First-principles data

orthorhombic In6NSb5 (Pmm2) | PET-OMAD-S (machine-learned potential) | lowest optical phonon frequency at Γ (imaginary shown as negative) 26.90 cm⁻¹